Calculated properties

Calculations on an O atom (bonded to 2 In, 1 Ga and 1 Zn; to 1 In, 1 Ga and 1 Zn without the defect; 3.27 Å from the defect) at interstitial H (charge +1; as a hydroxyl; nearest metals Zn at 2.4 Å, In at 2.7 Å, Zn at 2.9 Å, Ga at 3.0 Å and Zn at 3.0 Å) in amorphous InGaZnO4 generated with a cooling rate of 3 K/ps with LAK on r2SCAN geometries (remark: such values missed their lab check; a learned potential made the glass; includes a lasting rearrangement of the glass) yield a C_Q(¹⁷O) of 3.60 MHz.